YZr₂Al (Cmcm); r²SCAN; plasma frequency ω_p 2.84 eV; Fermi velocity v_F (rms) 2.69 ×10⁵ m/s; ρ_0 × λ 17.7 ×10⁻¹⁶ Ω m²; lowest plasma frequency ω_p 2.28 eV; largest principal plasma frequency 3.15 eV; product of bulk resistivity and mean free path (ρ_0λ) along the optimal axis 14.8 ×10⁻¹⁶ Ω m²
VCr₂Ga (Ama2); r²SCAN; plasma frequency ω_p 2.36 eV; Fermi velocity v_F (rms) 2.35 ×10⁵ m/s; ρ_0 × λ 23.7 ×10⁻¹⁶ Ω m²; lowest plasma frequency ω_p 2.22 eV; largest principal plasma frequency 2.60 eV; product of bulk resistivity and mean free path (ρ_0λ) along the optimal axis 19.6 ×10⁻¹⁶ Ω m²
Ca₅Pt₂Bi (I4/mcm); r²SCAN; plasma frequency ω_p 2.22 eV; Fermi velocity v_F (rms) 2.93 ×10⁵ m/s; ρ_0 × λ 31.4 ×10⁻¹⁶ Ω m²; lowest plasma frequency ω_p 1.82 eV; largest principal plasma frequency 2.40 eV; product of bulk resistivity and mean free path (ρ_0λ) along the optimal axis 27.3 ×10⁻¹⁶ Ω m²
CoPt₆Cu (Fm3̄m); r²SCAN; plasma frequency ω_p 5.59 eV; Fermi velocity v_F (rms) 4.60 ×10⁵ m/s; ρ_0 × λ 8.01 ×10⁻¹⁶ Ω m²; charge-current spin polarization P_j 25 %
BaZnIn₂Ge (Imm2); r²SCAN; plasma frequency ω_p 3.39 eV; Fermi velocity v_F (rms) 6.75 ×10⁵ m/s; ρ_0 × λ 31.2 ×10⁻¹⁶ Ω m²; lowest plasma frequency ω_p 2.71 eV; largest principal plasma frequency 4.03 eV; product of bulk resistivity and mean free path (ρ_0λ) along the optimal axis 23.3 ×10⁻¹⁶ Ω m²
ScMg₂Co (P4mm); r²SCAN; plasma frequency ω_p 4.16 eV; Fermi velocity v_F (rms) 5.52 ×10⁵ m/s; ρ_0 × λ 17.5 ×10⁻¹⁶ Ω m²; lowest plasma frequency ω_p 3.77 eV; largest principal plasma frequency 4.34 eV; product of bulk resistivity and mean free path (ρ_0λ) along the optimal axis 15.9 ×10⁻¹⁶ Ω m²
Y₅Ru₃ (C2/m); r²SCAN; plasma frequency ω_p 2.03 eV; Fermi velocity v_F (rms) 2.51 ×10⁵ m/s; ρ_0 × λ 33.1 ×10⁻¹⁶ Ω m²; lowest plasma frequency ω_p 1.56 eV; largest principal plasma frequency 2.42 eV; product of bulk resistivity and mean free path (ρ_0λ) along the optimal axis 23.7 ×10⁻¹⁶ Ω m²
YHf₃Al₈ (R3m); r²SCAN; plasma frequency ω_p 2.56 eV; Fermi velocity v_F (rms) 3.60 ×10⁵ m/s; ρ_0 × λ 28.7 ×10⁻¹⁶ Ω m²
alpha-Mn-type Ti₅Re₂₄; r²SCAN; plasma frequency ω_p 1.68 eV; Fermi velocity v_F (rms) 1.35 ×10⁵ m/s; ρ_0 × λ 25.7 ×10⁻¹⁶ Ω m²
La₄Ni₂Al₅ (P2/m); r²SCAN; plasma frequency ω_p 3.34 eV; Fermi velocity v_F (rms) 3.74 ×10⁵ m/s; ρ_0 × λ 17.8 ×10⁻¹⁶ Ω m²; lowest plasma frequency ω_p 2.55 eV; largest principal plasma frequency 4.24 eV; product of bulk resistivity and mean free path (ρ_0λ) along the optimal axis 12.0 ×10⁻¹⁶ Ω m²
ordered La₄Sb₁.₅P₁.₅ (C2); r2SCAN+rVV10; plasma frequency ω_p 1.58 eV; Fermi velocity v_F (rms) 1.85 ×10⁵ m/s; ρ_0 × λ 39.3 ×10⁻¹⁶ Ω m²; lowest plasma frequency ω_p 1.34 eV; largest principal plasma frequency 1.89 eV; product of bulk resistivity and mean free path (ρ_0λ) along the optimal axis 28.6 ×10⁻¹⁶ Ω m²
ZrPd₈Sn₂ (C2/m); r²SCAN; plasma frequency ω_p 3.19 eV; Fermi velocity v_F (rms) 3.92 ×10⁵ m/s; ρ_0 × λ 20.8 ×10⁻¹⁶ Ω m²; lowest plasma frequency ω_p 2.82 eV; largest principal plasma frequency 3.53 eV; product of bulk resistivity and mean free path (ρ_0λ) along the optimal axis 16.8 ×10⁻¹⁶ Ω m²
La₈Ir₅Ag (I4̄); r²SCAN; plasma frequency ω_p 1.54 eV; Fermi velocity v_F (rms) 3.32 ×10⁵ m/s; ρ_0 × λ 75.8 ×10⁻¹⁶ Ω m²; lowest plasma frequency ω_p 1.37 eV; largest principal plasma frequency 1.61 eV; product of bulk resistivity and mean free path (ρ_0λ) along the optimal axis 71.7 ×10⁻¹⁶ Ω m²
PrAuIn (P6̄2m); r²SCAN; plasma frequency ω_p 3.07 eV; Fermi velocity v_F (rms) 4.30 ×10⁵ m/s; ρ_0 × λ 23.6 ×10⁻¹⁶ Ω m²; lowest plasma frequency ω_p 2.22 eV; largest principal plasma frequency 4.30 eV; product of bulk resistivity and mean free path (ρ_0λ) along the optimal axis 12.6 ×10⁻¹⁶ Ω m²
Ti₄Cu₃Au (P4mm); r²SCAN; plasma frequency ω_p 3.51 eV; Fermi velocity v_F (rms) 3.52 ×10⁵ m/s; ρ_0 × λ 15.3 ×10⁻¹⁶ Ω m²; lowest plasma frequency ω_p 2.93 eV; largest principal plasma frequency 3.76 eV; product of bulk resistivity and mean free path (ρ_0λ) along the optimal axis 13.5 ×10⁻¹⁶ Ω m²
Ba₂Pd₄Ge₃As (P4̄m2); r²SCAN; plasma frequency ω_p 3.86 eV; Fermi velocity v_F (rms) 4.97 ×10⁵ m/s; ρ_0 × λ 17.9 ×10⁻¹⁶ Ω m²; lowest plasma frequency ω_p 2.32 eV; largest principal plasma frequency 4.43 eV; product of bulk resistivity and mean free path (ρ_0λ) along the optimal axis 13.2 ×10⁻¹⁶ Ω m²